Heusler Co2MnSi [Fm-3m], (110) surface, 5.9 Å film
functional: DFT (PBEsol)
density of electronic states g(E) within roughly 0.2 eV on either side of the Fermi level: 0.843 states/eV per atom
DOS spin polarization near E_F: 11.56 %
largest single-site spin moment (m_max): 3.315 μ_B

L11 NiCu, (101̄0) face, 4.3 Å thick film
functional: DFT (PBEsol)
vacuum work function: 4.86 eV